Calculated properties

Calculations on a neutral lithium interstitial in FeTlF6 (space group R-3, No. 148) (32-atom cell, from the pure elements) with r²SCAN yield a defect formation enthalpy ΔHf of -3.7 eV.

With MACE-MPA-0 (machine-learned potential), we obtain for a neutral selenium-site vacancy (site 4 of 6) in Hf2Se3Te (space group P3m1, No. 156) (36-atom cell, from the pure elements) (remark: doubtful: it includes the strain energy of another functional's geometry) a defect formation enthalpy ΔHf of 3.2 eV.